First-principles data

compound	case	theory	remark	IR intensity per cell summed over both in-plane directions [km/mol]
SiO2(101) (α-cristobalite, 4.9 single silanols/nm²)	band of the Si-O stretch of OH bonded to Si (mixed with the bend of OH bonded to Si; the lower in wavenumber of 2 such; one mode per cell) at the reacting site after the step O-H* + Ru(EtCp)(dmpd) → O-Ru(dmpd)* + EtCpH (dmpd = 2,4-dimethylpentadienyl), A_cell = 1.6 nm²	DFT-PBEsol	not checked against measurements; the product may have lower forms; rough, from few k-points	130